DFT results

| Crystal | Functional | Result |
|---|---|---|
| the Σ41 (338)[1-10] symmetric tilt grain boundary in bcc Mo | DFT (r2SCAN) | shortest Mo-Mo distance 2.46 Å |
| (41-53) TB in MoP (WC structure) | DFT (r2SCAN) | shortest Mo-Mo distance 2.82 Å; shortest Mo-P distance 2.36 Å; shortest P-P distance 2.22 Å |